Calculated properties

[HSE06 ΔSCF on r²SCAN+rVV10 geometries] α-cristobalite SiO2(101) with 4.9 single silanols per nm², C atom (in C7H12HfN; bonded to 3 H and N; C-N 1.45 Å) of the adsorbed product of the step O-Hf(C5H5)(NMe2)2* + H2 → O-HfH(C5H5)(NMe2)* + HNMe2 (earlier: HfCp(NMe2)3 binds at O-H and loses NMe2 as HNMe2), coverage 0.61 per nm² (remark: its lab check passed, but had no case like this; the product may have lower forms): binding energy Eb of the carbon 1s level with respect to the vacuum level of the surface without adsorbates (calibrated to one measured line) = 291.02 eV
[RPBE ΔSCF on r²SCAN+rVV10 geometries] gaseous (hexafluoroacetylacetonato)(vinyltrimethylsilane)copper (Cu(hfac)(vtms)), C atom (bonded to O and 2 C; one of 2 alike), isolated molecule (remark: its lab check passed, but lacked some of these elements): C 1s BE (vs. E_vac, one-point calibration to experiment) = 292.94 eV, XPS chemical shift of C 1s vs. C bonded to 4 H in CH₄(g) = 2.10 eV
[HSE06 ΔSCF on r²SCAN+rVV10 geometries] Si(100)-(2×1):H with H–Si–Si–H dimers, C atom (in C4H9O; bonded to 2 H and 2 C; one of 2 alike) of reacted butanal (turned into C4H9O (with H from the slab, on Si)), coverage 0.85 per nm² (remark: other products may be lower): binding energy Eb of the carbon 1s level with respect to the vacuum level of the surface without adsorbates (calibrated to one measured line) = 289.22 eV
[RPBE ΔSCF on r²SCAN+rVV10 geometries] Ru(0001)-(2×2) with 0.25 ML of O in hcp sites, C atom (bonded to 3 H and Al; one of 2 alike) of intact adsorbed AlMe2Cl, coverage 0.99 per nm² (remark: its lab check passed, but had no case like this): C 1s core-level binding energy (CLBE, Fermi-level reference, aligned to one measured peak) = 282.92 eV
[r²SCAN ΔSCF on r²SCAN+rVV10 geometries] bare Mo(110) surface, C atom (in CO; bonded to O, and to 3 Mo of the surface) of the adsorbed product of the step Mo(CO)6 → Mo(CO)5* + CO*, coverage 0.89 per nm² (remark: its lab check passed, but had no case like this; the product may have lower forms): C 1s core-level binding energy (CLBE, Fermi-level reference, aligned to one measured peak) = 284.48 eV
[PBEsol ΔSCF on r²SCAN+rVV10 geometries] bare Co(0001) surface, C atom (in C4H10Al; bonded to 2 H, C and Al; C-C 1.53 Å, C-Al 1.98 Å) of reacted AlEt3 (split into C4H10Al (on Co) and C2H5 (on Co)), coverage 1.19 per nm² (remark: its lab check passed, but had no case like this; other products may be lower; the hole is probably overscreened in this small cell): C 1s core-level binding energy (CLBE, Fermi-level reference, aligned to one measured peak) = 283.60 eV
[PBEsol ΔSCF on r²SCAN+rVV10 geometries] clean TiN(100) slab, C atom (bonded to H, C and S, and to Ti of the surface; one of 2 alike) of intact adsorbed thiophene, coverage 0.86 per nm² (remark: its lab check passed, but had no case like this): C 1s core-level binding energy (CLBE, Fermi-level reference, aligned to one measured peak) = 284.29 eV
[PBEsol ΔSCF on r²SCAN+rVV10 geometries] hydroxylated α-Al2O3(0001), with 15.3 bridging OH per nm², C atom (in C9H21O3Ti; bonded to H, O and 2 C; one of 3 alike) of the adsorbed product of the step O-H* + Ti(OiPr)4 → O-Ti(OiPr)3* + iPrOH, coverage 0.73 per nm² (remark: its lab check passed, but had no case like this; the product may have lower forms): binding energy Eb of the carbon 1s level with respect to the vacuum level of the surface without adsorbates (calibrated to one measured line) = 290.35 eV
[r²SCAN ΔSCF on r²SCAN+rVV10 geometries] β-Si₃N₄(0001) surface with 6.0 NH₂ and 6.0 NH groups per nm², C atom (in C5H7O2, which has no bond to the surface; bonded to H and 2 C) of reacted acetylacetone (enol) (split into C5H7O2 (with no bond to the surface) and H (on N)), coverage 0.67 per nm² (remark: its lab check passed, but had no case like this; other products may be lower): binding energy Eb of the carbon 1s level with respect to the vacuum level of the surface without adsorbates (calibrated to one measured line) = 287.65 eV
[PBEsol ΔSCF on r²SCAN+rVV10 geometries] bare RuAl(110), C atom (in CO; bonded to O, and to 2 Ru and Al of the surface) of reacted Cr(CO)6 (split into C5CrO5 (on Al and Ru) and CO (on Al and Ru)), coverage 1.00 per nm² (remark: its lab check passed, but had no case like this; other products may be lower): C 1s core-level binding energy (CLBE, Fermi-level reference, aligned to one measured peak) = 285.60 eV
[r²SCAN ΔSCF on r²SCAN+rVV10 geometries] hydroxylated monoclinic HfO2(-111), with 2.3 terminal OH, 2.3 bridging OH and 2.3 H2O per nm², C atom (in CHO2; bonded to H and 2 O) of reacted HCOOH (split into CHO2 (on Hf) and H (on O)), coverage 0.76 per nm² (remark: its lab check passed, but had no case like this; other products may be lower; less sure, as electrons probably drifted into a level that the hole pulls down): binding energy Eb of the carbon 1s level with respect to the vacuum level of the surface without adsorbates (calibrated to one measured line) = 293.52 eV
[r²SCAN ΔSCF on r²SCAN+rVV10 geometries] buckled-dimer Si₀.₅Ge₀.₅(100)p(2×2) surface without adsorbates, C atom (in C4H12NSi; bonded to 3 H and Si; one of 2 alike) of reacted SiMe2(NMe2)2 (split into C4H12NSi (on Ge and Si) and C2H6N (on Si)), coverage 0.82 per nm² (remark: its lab check passed, but had no case like this; one random arrangement of the alloy; other products may be lower): binding energy Eb of the carbon 1s level with respect to the vacuum level of the surface without adsorbates (calibrated to one measured line) = 289.74 eV
[PBEsol ΔSCF on r²SCAN+rVV10 geometries] hydroxyl-covered wurtzite-type ZnO(0001) bearing 5.6 bridge-bonded OH groups per square nanometer, C atom (in C2H5O3Zn; bonded to 3 H and C) of the adsorbed product of the step O-ZnEt* + O3 → O-Zn(OOOEt)* (earlier: ZnEt2 binds at O-H and loses Et as C2H6), coverage 0.92 per nm² (remark: its lab check passed, but had no case like this; the slab has an unscreened polarization field; the slab's own field lowers the top's lines by roughly 0.2 eV against the substrate's; the product may have lower forms): binding energy Eb of the carbon 1s level with respect to the vacuum level of the surface without adsorbates (calibrated to one measured line) = 288.44 eV
[RPBE ΔSCF on r²SCAN+rVV10 geometries] clean NiSi(010) surface (indexed in Pnma with b as the shortest axis), C atom (bonded to H, C and S, and to Si of the surface) of intact adsorbed thiophene, coverage 0.89 per nm² (remark: its lab check passed, but had no case like this; the thin slab distorts; the surface is metastable, as it has a lower form): C 1s core-level binding energy (CLBE, Fermi-level reference, aligned to one measured peak) = 284.85 eV
[PBEsol ΔSCF on r²SCAN+rVV10 geometries] bare Ir(111) surface, C atom (bonded to 3 H and N; one of 6 alike) of intact adsorbed SiH(NMe2)3, coverage 0.98 per nm² (remark: its lab check passed, but had no case like this; at best metastable, as a reacted form is lower): C 1s core-level binding energy (CLBE, Fermi-level reference, aligned to one measured peak) = 285.16 eV
[r²SCAN ΔSCF on r²SCAN+rVV10 geometries] clean NiAl(110) slab, C atom (bonded to 3 F, and to Al of the surface) of intact adsorbed CF3, coverage 1.08 per nm² (remark: its lab check passed, but had no case like this; at best metastable, as a reacted form is lower): C 1s core-level binding energy (CLBE, Fermi-level reference, aligned to one measured peak) = 289.01 eV